Simulation summary

Crystal & Case & Functional & Remark & Smallest bonded Mo–Mo distance [Å] & Length of the longest molybdenum–molybdenum bond [Å] & Interatomic distance of the Mo-N bond (substrate to adsorbate) [Å] \\
\hline
uncovered (110) face of molybdenum & surface Mo atom (bonded to 10 Mo, and to N of the adsorbate; 0.2 Å above the adsorbate-free surface's top heavy atom; one of 3 alike) beside intact adsorbed W(NtBu)2(NMe2)2, coverage 0.65 × 10¹⁴ cm⁻² & r2SCAN+rVV10 & partly dissociated, with a bond stretched by over 18%; at best metastable, as a reacted form is lower & 2.63 & 3.22 & 2.17 \\